amorphous SiO2 with 4.1 OH per nm², reaction O-[C3H9Si]* + HfCl4 → O-HfCl3* + [C3H9Si]Cl at a full inhibitor layer of (dimethylamino)trimethylsilane (bound by SiMe3(NMe2) + H* → SiC3H9* + C2H7N; 2.8 per nm²), less one molecule per cell,, 1.45 nm² cell, gas at 10 Pa / transition-state theory on optB88-vdW//r²SCAN+rVV10 (remark: not checked against measurements; one patch of a glass that a learned potential made; the slab has a lower form; with estimated vibrations) / log10(net TOF / s⁻¹) at 150 °C, without competing reactions -7.9 / log10(net TOF / s⁻¹) at 250 °C, without competing reactions -6.5 / log10(net TOF / s⁻¹) at 350 °C, without competing reactions -5.5
amorphous Si3N4 with 4.3 NH2 and 4.3 NH per nm², reaction N-H* + MoO2Cl2 → N-MoO2Cl* + HCl at a full inhibitor layer of trichloro(propyl)silane (bound by Si(nPr)Cl3 + H* → SiC3H7Cl2* + HCl; 2.6 per nm²), less one molecule per cell,, 1.16 nm² cell, gas at 10 Pa / transition-state theory on HSE06-D3(BJ)//r²SCAN+rVV10 (remark: not checked against measurements; from a constrained structure, not a true saddle; its edge-sharing tetrahedra may be unusually reactive; one patch of a glass that a learned potential made; the slab has a lower form; with estimated vibrations) / log10(net TOF / s⁻¹) at 250 °C, without competing reactions -2.3 / log10(net TOF / s⁻¹) at 400 °C, without competing reactions -1.9 / log10(net TOF / s⁻¹) at 550 °C, without competing reactions -1.5
bare W(110), reaction Ru(tmm)(CO)3 → C7H5O3Ru* + H* (by C-H scission; Ru(tmm)(CO)3 = tricarbonyl(trimethylenemethane)ruthenium) at a full inhibitor layer of butylphosphonic acid (bound by BuPO3H2 → PC4H10O3* + ½ H2; 5.4 per nm²), less one molecule per cell,, 1.48 nm² cell, gas at 10 Pa / transition-state theory on rev-vdW-DF2//r²SCAN+rVV10 (remark: not checked against measurements; an unconfirmed saddle; assumes that the H is carried off; the reference layer relaxed to a lower form; with estimated vibrations) / log10(net TOF / s⁻¹) at 150 °C, without competing reactions -21.8 / log10(net TOF / s⁻¹) at 250 °C, without competing reactions -18.3 / log10(net TOF / s⁻¹) at 350 °C, without competing reactions -15.9
a-Al₂O₃ with an OH site density of 7.2 sites/nm², reaction [C2H3O2]* + Hf(NMe2)4 → NMe2* + [C2H3O2]Hf(NMe2)3* (Hf(NMe2)4 = tetrakis(dimethylamido)hafnium) at a full inhibitor layer of acetic acid (bound by AcOH + OH* → C2H3O2* + H2O; 5.4 per nm²), less one molecule per cell,, 1.11 nm² cell, gas at 10 Pa / transition-state theory on ωB97M-V//r²SCAN+rVV10 (remark: not checked against measurements; in the adsorbed product the ligand only bridges to the surface; one patch of a glass that a learned potential made; the product can fall back, so it assumes a further step that takes 1 s; the reference layer relaxed to a lower form; the slab has a lower form; with estimated vibrations) / log10(net TOF / s⁻¹) at 150 °C, without competing reactions -12.7 / log10(net TOF / s⁻¹) at 250 °C, without competing reactions -11.5 / log10(net TOF / s⁻¹) at 350 °C, without competing reactions -11.9
a-HfO₂ with an OH site density of 6.7 sites/nm², reaction O-H* + Hf(MeCp)2Me(OMe) → O-Hf(MeCp)2Me* + MeOH (Hf(MeCp)2Me(OMe) = methoxo(methyl)bis(methylcyclopentadienyl)hafnium) at a full inhibitor layer of trimethoxy(propyl)silane (bound by Si(nPr)(OMe)3 + H* → SiC5H13O2* + CH4O; 2.5 per nm²), 1.19 nm² cell, gas at 10 Pa / transition-state theory on HSE06-D3(BJ)//r²SCAN+rVV10 (remark: not checked against measurements; a structure isn't fully relaxed; from a constrained structure, not a true saddle; one patch of a glass that a learned potential made; the final products' energy is unknown; with estimated vibrations) / log10(net TOF / s⁻¹) at 150 °C, without competing reactions -50.8 / log10(net TOF / s⁻¹) at 250 °C, without competing reactions -41.9 / log10(net TOF / s⁻¹) at 350 °C, without competing reactions -35.8
bare Ru(0001), reaction [C5H14NSi]* + Ru(EtCp)2 → EtCp* + [C5H14NSi]Ru(EtCp)* (Ru(EtCp)2 = bis(ethylcyclopentadienyl)ruthenium) at a full inhibitor layer of (dimethylamino)trimethylsilane (bound by SiMe3(NMe2) → SiC5H14N* + ½ H2; 1.9 per nm²), 1.57 nm² cell, gas at 10 Pa / transition-state theory on r²SCAN+rVV10 (remark: not checked against measurements; from a constrained structure, not a true saddle; the final products' energy is unknown; with estimated vibrations) / log10(net TOF / s⁻¹) at 150 °C, without competing reactions -52.3 / log10(net TOF / s⁻¹) at 250 °C, without competing reactions -42.7 / log10(net TOF / s⁻¹) at 350 °C, without competing reactions -36.0